Simulation summary

[r2SCAN] tetragonal In₁₁S₁₆ [#115]: resistivity at 300 K of a square wire 8 nm wide in r2SCAN, with any correction for spin-orbit coupling = 236.2 μΩ cm, Drude lifetime of the electrons at 300 K in r2SCAN, with any correction for spin-orbit coupling = 7.8 fs, phonon-limited resistivity at 77 K by Ziman's formula = 25.87 μΩ cm, plasma energy in r2SCAN, with any correction for spin-orbit coupling = 1.91 eV, rise of the phonon-limited resistivity with temperature at 300 K in r2SCAN, with any correction for spin-orbit coupling = 0.369 % per K, ratio of the highest to the lowest resistivity by direction in r2SCAN, with any correction for spin-orbit coupling = 1.34